Relaxed structures from a DFT study of the Se vacancy at the perfect screw dislocation in ZnSe (F-43m)

They can include metastable forms and reference structures, such as a clean host or a free molecule. Learned potentials proposed many of the starting structures, and made any amorphous part.

The defect in the dipole's cell (Se287Zn288, charge +1, net moment 1 μB), relaxed in r2SCAN:
575
Lattice="21.2817 -19.6264 2.0022 20.5827 19.6264 -2.0039 0 0 16.0278" pbc="T T T"
Zn 30.055 10.239 -0.963
Se 13.788 9.342 -0.818
Se 27.731 9.442 -0.763
Zn 13.806 6.882 -0.698
Zn 16.106 10.158 -0.654
Se 16.096 12.614 -0.655
Se 25.428 6.165 -0.566
Se 20.757 9.395 -0.567
Zn 23.066 10.236 -0.595
Zn 25.373 13.523 -0.626
Se 18.461 6.096 -0.528
Zn 20.765 6.941 -0.496
Se 23.059 12.69 -0.542
Zn 18.406 13.446 -0.537
Se 18.377 15.899 -0.392
Zn 20.678 16.746 -0.354
Zn 18.488 3.642 -0.346
Se 20.586 19.194 -0.082
Se 20.989 -0.426 0.045
Zn 23.273 0.433 0.021
Zn 16.352 0.348 0.051
Se 14.089 -0.507 0.152
Se 27.83 -0.396 0.156
Zn 21.042 -2.873 0.319
Se 5.655 2.918 0.311
Se 25.708 -3.648 0.424
Zn 35.917 3.6 0.44
Zn 14.108 -2.926 0.534
Zn 28.031 -2.867 0.551
Se 33.605 2.736 0.637
Zn 7.928 3.791 0.586
Se 7.962 6.221 0.714
Se 30.396 -6.945 0.804
Zn 11.803 -6.165 0.906
Se 11.801 -3.729 0.933
Zn 31.239 6.963 0.907
Zn 32.719 -6.153 1.045
Se 32.712 -3.699 0.993
Se 10.294 9.388 0.951
Se 31.228 9.41 1.009
Zn 10.31 6.929 1.055
Se 9.466 -6.935 1.159
Se 28.895 6.242 1.234
Zn 12.619 10.179 1.151
Se 12.682 2.728 1.313
Se 14.972 6.052 1.337
Zn 26.558 10.266 1.262
Se 26.556 12.72 1.349
Zn 14.924 13.431 1.335
Zn 7.096 -2.854 1.434
Zn 35.028 -2.914 1.432
Zn 28.841 3.826 1.363
Zn 24.25 6.98 1.44
Se 17.274 9.352 1.364
Se 24.246 9.431 1.396
Zn 19.584 10.189 1.435
Se 4.765 -3.645 1.545
Zn 14.987 3.583 1.523
Se 21.948 6.136 1.513
Zn 17.282 6.892 1.456
Se 19.573 12.646 1.466
Zn 21.882 13.485 1.476
Se 26.591 2.917 1.636
Se 21.848 15.94 1.632
Se 19.682 2.833 1.687
Zn 21.973 3.687 1.688
Se 34.991 -0.495 1.806
Se 6.877 -0.378 1.83
Zn 2.285 0.431 1.92
Zn 37.264 0.355 1.93
Zn 19.805 0.392 2.021
Se 17.528 -0.468 2.076
Se 24.393 -0.399 2.085
Zn 12.795 0.289 2.063
Zn 26.636 0.502 2.089
Se 20.017 -16.795 2.274
Zn 22.309 -15.936 2.262
Se 22.212 -3.687 2.347
Zn 8.987 0.628 2.253
Zn 4.481 3.738 2.327
Se 22.285 -13.488 2.442
Zn 17.572 -2.912 2.358
Zn 24.508 -2.849 2.389
Se 37.117 2.788 2.388
Zn 17.63 -12.727 2.508
Zn 24.586 -12.641 2.504
Zn 19.932 -9.433 2.531
Se 19.929 -6.981 2.507
Zn 22.232 -6.141 2.494
Se 15.28 -3.755 2.529
Se 15.318 -13.568 2.626
Se 17.624 -10.275 2.601
Se 24.587 -10.19 2.56
Se 26.899 -6.907 2.612
Zn 15.286 -6.196 2.631
Se 29.235 -3.645 2.598
Se 9.139 3.003 2.614
Zn 26.897 -9.362 2.685
Se 31.69 -0.44 2.723
Zn 32.438 3.648 2.748
Zn 12.977 -9.44 2.808
Zn 29.222 -6.112 2.769
Se 12.97 -6.996 2.88
Se 32.41 6.099 2.854
Zn 10.651 -2.85 2.966
Zn 31.56 -2.842 2.986
Zn 30.058 10.248 3.049
Se 33.887 -6.99 3.075
Se 11.478 6.085 3.105
Zn 8.3 -6.091 3.202
Se 10.784 -0.451 3.218
Zn 11.524 3.623 3.22
Se 13.787 9.345 3.18
Se 30.062 3.022 3.33
Zn 13.806 6.884 3.305
Zn 27.711 7.041 3.26
Se 27.725 9.478 3.257
Se 36.182 -3.747 3.449
Se 8.304 -3.629 3.376
Se 20.763 9.389 3.439
Zn 16.103 10.164 3.351
Zn 23.073 10.229 3.411
Se 16.09 12.621 3.351
Zn 25.377 13.515 3.38
Se 18.468 6.092 3.479
Se 25.417 6.188 3.454
Zn 20.773 6.935 3.512
Se 23.063 12.684 3.462
Zn 18.4 13.451 3.47
Zn 3.573 -2.851 3.584
Zn 38.483 -2.912 3.621
Se 16.201 2.783 3.58
Zn 25.412 3.749 3.627
Se 18.361 15.905 3.619
Zn 29.889 0.655 3.669
Se 23.139 2.875 3.723
Zn 18.497 3.638 3.665
Zn 20.664 16.748 3.655
Se 38.418 -0.468 3.916
Se 3.438 -0.4 3.898
Zn 33.701 0.31 3.895
Zn 5.699 0.493 3.884
Se 20.554 19.194 3.943
Zn 40.702 0.391 3.951
Se 20.953 -0.433 4.063
Se 27.812 -0.377 4.145
Zn 16.362 0.348 4.064
Zn 23.22 0.437 4.053
Se 23.479 -16.754 4.245
Se 14.095 -0.505 4.161
Zn 18.832 -15.98 4.307
Zn 21.033 -2.879 4.33
Se 5.652 2.916 4.32
Se 18.74 -3.727 4.374
Se 25.695 -3.651 4.428
Zn 35.913 3.6 4.439
Se 18.806 -13.531 4.49
Se 25.759 -13.445 4.508
Zn 21.111 -12.684 4.455
Se 21.105 -10.233 4.531
Se 23.408 -6.939 4.511
Zn 18.757 -6.175 4.508
Zn 14.112 -2.924 4.543
Zn 28.008 -2.853 4.517
Zn 16.457 -9.461 4.619
Zn 23.411 -9.393 4.555
Se 16.453 -7.013 4.625
Zn 25.715 -6.11 4.588
Se 33.607 2.735 4.639
Zn 7.926 3.789 4.593
Zn 14.157 -12.727 4.662
Zn 28.063 -12.613 4.699
Se 28.069 -10.167 4.709
Se 7.96 6.218 4.721
Se 14.14 -10.278 4.782
Se 30.394 -6.949 4.806
Zn 30.403 -9.409 4.92
Zn 11.806 -6.161 4.915
Se 11.804 -3.725 4.941
Zn 31.244 6.955 4.906
Zn 32.719 -6.165 5.048
Se 32.713 -3.719 5.022
Se 10.293 9.386 4.958
Se 31.23 9.404 5.014
Zn 10.308 6.927 5.062
Se 9.469 -6.928 5.168
Se 28.897 6.244 5.241
Zn 12.622 10.161 5.157
Se 12.682 2.728 5.319
Se 14.971 6.053 5.341
Zn 26.557 10.271 5.291
Zn 14.925 13.434 5.345
Zn 7.098 -2.857 5.439
Zn 35.015 -2.915 5.447
Zn 28.844 3.827 5.352
Se 17.274 9.35 5.365
Se 24.246 9.436 5.412
Zn 19.585 10.187 5.437
Se 26.557 12.724 5.364
Se 4.769 -3.651 5.549
Zn 14.986 3.584 5.527
Se 21.95 6.137 5.53
Zn 17.282 6.891 5.459
Zn 24.25 6.986 5.469
Se 19.576 12.644 5.466
Zn 21.885 13.482 5.478
Se 26.591 2.927 5.646
Se 21.852 15.937 5.629
Se 19.689 2.833 5.706
Zn 21.979 3.688 5.719
Se 34.973 -0.489 5.833
Se 6.88 -0.381 5.835
Zn 2.26 0.427 5.935
Zn 37.248 0.357 5.939
Se 17.536 -0.466 6.094
Se 24.38 -0.4 6.094
Zn 12.795 0.289 6.068
Zn 19.815 0.393 6.058
Zn 26.615 0.511 6.081
Se 20.012 -16.794 6.279
Zn 22.305 -15.937 6.268
Zn 8.988 0.628 6.258
Zn 4.475 3.735 6.335
Se 22.283 -13.489 6.448
Se 22.21 -3.688 6.356
Zn 17.575 -2.911 6.371
Zn 24.506 -2.849 6.397
Se 37.113 2.792 6.392
Zn 17.629 -12.727 6.513
Zn 24.584 -12.643 6.51
Zn 19.931 -9.433 6.538
Se 19.927 -6.981 6.514
Zn 22.229 -6.141 6.5
Se 15.282 -3.755 6.538
Se 15.317 -13.567 6.63
Se 17.624 -10.275 6.608
Se 24.584 -10.192 6.567
Se 26.893 -6.912 6.617
Zn 15.288 -6.196 6.64
Se 29.209 -3.66 6.577
Se 9.139 3.003 6.621
Zn 26.893 -9.367 6.691
Zn 32.461 3.646 6.73
Zn 12.978 -9.441 6.813
Zn 29.216 -6.128 6.767
Se 12.971 -6.997 6.888
Se 31.669 -0.466 6.892
Se 32.414 6.099 6.859
Zn 31.511 -2.861 6.964
Zn 10.652 -2.849 6.974
Se 33.895 -7.008 7.076
Se 11.477 6.084 7.112
Zn 30.059 10.241 7.055
Zn 8.301 -6.089 7.212
Se 10.784 -0.45 7.225
Zn 11.524 3.622 7.227
Se 13.788 9.342 7.19
Se 30.077 3.034 7.311
Zn 13.806 6.881 7.312
Zn 27.733 7.009 7.291
Se 27.731 9.455 7.274
Se 8.305 -3.628 7.384
Se 20.759 9.394 7.446
Zn 16.106 10.156 7.354
Zn 23.067 10.235 7.421
Se 16.097 12.613 7.351
Zn 25.375 13.521 7.39
Se 36.165 -3.739 7.473
Se 18.462 6.095 7.485
Se 25.429 6.179 7.474
Zn 20.766 6.94 7.52
Se 23.061 12.689 7.47
Zn 18.408 13.446 7.471
Zn 3.577 -2.853 7.586
Zn 38.469 -2.906 7.634
Zn 29.826 0.689 7.639
Se 16.197 2.784 7.586
Se 18.376 15.899 7.611
Se 23.167 2.874 7.747
Zn 18.49 3.641 7.672
Zn 25.448 3.738 7.667
Zn 20.679 16.744 7.654
Se 3.443 -0.401 7.896
Zn 33.712 0.346 7.898
Zn 5.703 0.493 7.886
Se 20.571 19.191 7.927
Se 38.338 -0.465 7.967
Zn 40.643 0.383 7.977
Se 21.002 -0.421 8.09
Se 27.786 -0.379 8.133
Zn 16.355 0.349 8.071
Zn 23.29 0.437 8.111
Se 14.091 -0.506 8.168
Se 23.471 -16.756 8.254
Zn 18.828 -15.978 8.31
Zn 21.046 -2.87 8.345
Se 5.652 2.916 8.326
Se 18.752 -3.72 8.384
Se 25.696 -3.651 8.439
Zn 35.913 3.611 8.439
Se 18.806 -13.53 8.496
Se 25.755 -13.448 8.516
Zn 21.11 -12.684 8.462
Se 21.104 -10.233 8.538
Se 23.407 -6.938 8.517
Zn 18.763 -6.17 8.518
Zn 28.002 -2.841 8.484
Zn 16.46 -9.458 8.627
Zn 23.41 -9.393 8.562
Se 16.458 -7.01 8.633
Zn 25.712 -6.11 8.591
Zn 14.11 -2.926 8.55
Se 33.61 2.754 8.648
Zn 7.925 3.789 8.6
Zn 14.158 -12.724 8.665
Zn 28.06 -12.617 8.706
Se 28.067 -10.169 8.716
Se 7.96 6.218 8.728
Se 14.143 -10.275 8.788
Se 30.39 -6.952 8.814
Zn 30.401 -9.416 8.928
Zn 11.805 -6.163 8.922
Se 11.803 -3.728 8.949
Zn 31.249 6.951 8.911
Zn 32.731 -6.216 9.047
Se 32.724 -3.743 8.997
Se 10.293 9.385 8.965
Se 31.231 9.399 9.021
Zn 10.308 6.925 9.069
Se 9.469 -6.933 9.175
Zn 12.623 10.158 9.168
Se 12.68 2.727 9.326
Se 14.969 6.053 9.349
Se 28.925 6.181 9.267
Zn 26.556 10.272 9.293
Zn 14.934 13.41 9.346
Zn 7.099 -2.855 9.446
Zn 28.925 3.743 9.406
Se 17.273 9.35 9.373
Se 24.243 9.439 9.418
Zn 19.583 10.188 9.445
Se 26.555 12.724 9.37
Zn 35.012 -2.922 9.486
Zn 14.983 3.583 9.534
Se 21.944 6.142 9.534
Zn 17.279 6.891 9.467
Zn 24.245 6.989 9.472
Se 19.576 12.645 9.473
Zn 21.885 13.485 9.486
Se 4.768 -3.647 9.556
Se 21.855 15.939 9.637
Se 19.684 2.836 9.708
Se 26.651 2.901 9.679
Zn 21.974 3.694 9.719
Se 6.88 -0.379 9.839
Se 34.77 -0.5 9.937
Zn 2.273 0.43 9.93
Zn 37.118 0.344 9.999
Se 17.533 -0.465 10.097
Se 24.519 -0.371 10.144
Zn 12.792 0.288 10.076
Zn 19.809 0.396 10.054
Zn 26.828 0.489 10.211
Se 19.998 -16.799 10.288
Zn 22.295 -15.943 10.276
Zn 8.989 0.629 10.264
Zn 4.476 3.736 10.341
Se 22.236 -3.673 10.366
Zn 17.575 -2.91 10.376
Zn 24.533 -2.821 10.42
Se 37.091 2.785 10.403
Se 22.278 -13.493 10.456
Zn 17.634 -12.722 10.52
Zn 24.579 -12.646 10.518
Zn 19.936 -9.427 10.546
Se 19.938 -6.973 10.522
Zn 22.241 -6.128 10.511
Se 15.283 -3.755 10.545
Se 15.322 -13.56 10.636
Se 17.629 -10.27 10.616
Se 24.581 -10.194 10.574
Se 26.882 -6.916 10.624
Zn 15.288 -6.196 10.647
Se 29.178 -3.657 10.608
Se 9.138 3.003 10.628
Zn 26.891 -9.374 10.699
Zn 12.978 -9.444 10.82
Zn 29.197 -6.151 10.777
Zn 32.433 3.666 10.752
Se 12.972 -6.999 10.895
Se 32.421 6.107 10.868
Zn 31.528 -3.438 11.012
Zn 10.651 -2.85 10.98
Se 33.893 -7.007 11.096
Se 11.477 6.084 11.12
Zn 30.058 10.24 11.06
Zn 8.3 -6.091 11.218
Se 10.782 -0.451 11.232
Zn 11.523 3.622 11.235
Se 13.788 9.341 11.201
Se 30.188 2.762 11.323
Zn 13.805 6.88 11.321
Zn 27.73 7.01 11.271
Se 27.73 9.453 11.271
Se 8.304 -3.629 11.391
Zn 16.106 10.154 11.364
Zn 23.066 10.236 11.428
Se 16.099 12.61 11.36
Zn 25.374 13.522 11.396
Se 36.202 -3.759 11.46
Se 18.46 6.097 11.492
Se 25.425 6.178 11.469
Zn 20.764 6.942 11.526
Se 20.757 9.396 11.453
Se 23.06 12.691 11.478
Zn 18.409 13.445 11.479
Zn 38.507 -2.914 11.631
Zn 3.579 -2.85 11.593
Se 16.195 2.784 11.592
Zn 25.443 3.736 11.649
Se 18.382 15.898 11.623
Se 23.159 2.877 11.739
Zn 18.488 3.643 11.676
Zn 20.683 16.747 11.662
Se 38.394 -0.471 11.918
Se 3.445 -0.398 11.899
Zn 5.706 0.494 11.892
Se 20.579 19.195 11.926
Zn 33.618 0.394 12.018
Zn 40.687 0.391 11.953
Se 20.992 -0.423 12.08
Zn 16.353 0.349 12.075
Zn 23.272 0.436 12.076
Se 14.09 -0.507 12.174
Se 28.232 -0.339 12.181
Zn 30.742 0.418 12.224
Se 23.472 -16.756 12.258
Zn 18.819 -15.99 12.32
Zn 21.047 -2.87 12.346
Se 5.653 2.917 12.332
Se 18.753 -3.72 12.388
Se 25.742 -3.626 12.444
Se 18.801 -13.537 12.504
Se 25.756 -13.446 12.522
Zn 21.107 -12.685 12.469
Se 21.108 -10.231 12.545
Se 23.422 -6.927 12.525
Zn 18.764 -6.169 12.523
Zn 35.944 3.616 12.462
Zn 16.461 -9.456 12.633
Zn 23.414 -9.385 12.571
Se 16.459 -7.008 12.639
Zn 25.73 -6.089 12.61
Zn 14.109 -2.926 12.556
Zn 28.043 -2.776 12.587
Zn 7.926 3.791 12.607
Zn 14.167 -12.723 12.673
Zn 28.061 -12.615 12.714
Se 28.068 -10.167 12.724
Se 33.614 2.799 12.682
Se 7.96 6.22 12.735
Se 14.145 -10.275 12.796
Se 30.394 -6.948 12.821
Zn 30.403 -9.415 12.936
Zn 11.804 -6.164 12.928
Zn 31.24 6.948 12.913
Se 11.802 -3.728 12.955
Se 10.293 9.387 12.973
Se 31.228 9.397 13.027
Zn 32.737 -6.221 13.089
Se 32.738 -3.74 13.062
Zn 10.309 6.927 13.077
Se 9.468 -6.935 13.182
Se 28.92 6.158 13.227
Zn 12.623 10.159 13.18
Se 12.679 2.727 13.333
Zn 28.933 3.713 13.281
Zn 26.555 10.27 13.293
Se 14.969 6.053 13.358
Se 17.273 9.351 13.383
Se 24.243 9.437 13.422
Se 26.554 12.723 13.374
Zn 14.938 13.417 13.356
Zn 7.098 -2.855 13.453
Zn 35.08 -2.916 13.457
Zn 14.983 3.584 13.542
Se 21.943 6.142 13.538
Zn 17.279 6.892 13.475
Zn 24.244 6.986 13.47
Zn 19.583 10.19 13.454
Se 19.574 12.646 13.484
Zn 21.883 13.486 13.495
Se 4.767 -3.646 13.564
Se 26.646 2.881 13.636
Se 21.853 15.941 13.647
Se 19.681 2.836 13.71
Zn 21.97 3.692 13.714
Se 34.991 -0.497 13.848
Se 6.88 -0.379 13.846
Zn 2.28 0.432 13.935
Zn 26.782 0.445 14.025
Zn 37.275 0.361 13.961
Se 17.531 -0.466 14.099
Se 24.486 -0.391 14.088
Zn 12.791 0.288 14.082
Zn 19.807 0.395 14.051
Se 20.005 -16.796 14.292
Zn 22.301 -15.938 14.281
Zn 8.989 0.63 14.27
Zn 4.479 3.739 14.347
Se 22.231 -3.679 14.367
Zn 17.573 -2.911 14.38
Zn 24.53 -2.839 14.408
Se 37.122 2.789 14.415
Se 22.281 -13.489 14.462
Zn 17.637 -12.721 14.529
Zn 24.583 -12.642 14.524
Se 19.936 -6.975 14.527
Zn 22.24 -6.133 14.515
Se 15.322 -13.557 14.649
Se 17.629 -10.27 14.622
Se 24.585 -10.19 14.58
Zn 19.937 -9.428 14.552
Se 26.899 -6.907 14.634
Se 15.281 -3.755 14.551
Se 29.217 -3.656 14.622
Se 9.139 3.004 14.635
Zn 26.895 -9.363 14.707
Zn 15.286 -6.197 14.653
Se 31.633 -0.422 14.687
Zn 12.976 -9.445 14.826
Zn 29.223 -6.126 14.795
Zn 32.447 3.684 14.788
Se 12.97 -7 14.901
Se 32.412 6.123 14.882
Zn 10.649 -2.851 14.987
Zn 31.513 -2.87 15.003
Se 33.899 -7.008 15.116
Se 11.478 6.085 15.127
Zn 8.299 -6.091 15.224
Se 10.781 -0.452 15.239
Zn 11.525 3.623 15.242
Zn 27.732 6.993 15.248
Se 8.302 -3.629 15.398
Se 30.074 3.038 15.363
Se 36.199 -3.759 15.471
Zn 38.501 -2.916 15.641
Zn 3.578 -2.848 15.602
Se 16.195 2.784 15.599
Zn 25.444 3.719 15.618
Zn 29.871 0.696 15.745
Se 23.157 2.872 15.731
Se 38.432 -0.472 15.933
Se 3.446 -0.397 15.908
Zn 33.758 0.344 15.89
Zn 5.707 0.495 15.9
Zn 40.714 0.392 15.967
Se 23.476 -16.753 16.263
Zn 18.839 -15.978 16.332
Se 18.749 -3.722 16.393
Se 18.808 -13.53 16.512
Se 25.758 -13.444 16.528
Zn 21.112 -12.683 16.477
Se 23.412 -6.937 16.532
Zn 18.762 -6.171 16.528
Se 21.107 -10.232 16.552
Zn 16.461 -9.456 16.64
Zn 23.413 -9.391 16.578
Se 16.457 -7.009 16.645
Zn 25.719 -6.106 16.614
Zn 14.163 -12.718 16.687
Zn 28.062 -12.611 16.72
Se 28.07 -10.165 16.73
Se 14.144 -10.271 16.804
Zn 30.404 -9.406 16.944
